Simulation summary

Compound	Symmetry	Theory	Remark	Highest phonon wavenumber at q = 0 (without LO–TO splitting) [cm⁻¹]
BaMgAg₂In	I-4m2	HISS	without LO-TO splitting	178
InGa₂BP₄	R3m	DFT (r2SCAN)	without LO-TO splitting	726